Simulation summary

- amorphous Ga-Zn oxide (Ga:Zn = 1:5), Zn atom (bonded to 4 O; 2.44 Å from the defect) at interstitial H (charge +1; as a hydroxyl; nearest metals Ga at 2.4 Å, Zn at 2.4 Å, Zn at 2.5 Å, Ga at 2.6 Å and Zn at 2.7 Å): r2SCAN (remark: such values missed their lab check; a learned potential made the glass) ⁶⁷Zn quadrupole coupling constant (C_Q) -28.0 MHz, electric field gradient asymmetry parameter 0.85